According to r2SCAN, MnGaAlTe4 in I-4 has a magnetic moment of 0.00 μB/atom.
According to r2SCANh, Mg$_{9}$B$_{2}$N$_{8}$ in P6$_{3}$/mmc has a magnetic moment of 0.00 μB/atom.